Q: What does r2SCANh give for CsBa31Ti7PN32 [#1]?
A: The density is 5.70 g/cm³.

Q: What does r2SCAN, without spin-orbit coupling, over all directions give for Zn2SnSiP4 [#82]?
A: The electron effective mass is 0.51 m_e.

Task: estimate the r2SCAN result for Na2La2Mn2AlO10 [I4/mmm].
Answer: shear modulus 50 GPa and Young's modulus 133 GPa

Task: estimate the r2SCAN+rVV10 result for Mg4CrZn5Sn6As16 [P-4].
Answer: largest atomic moment 2.48 μB, magnetisation 0.00 T, size of the spin polarisation at Fermi level 0.00 % and lead of parallel spins over the best other order -7 meV per magnetic atom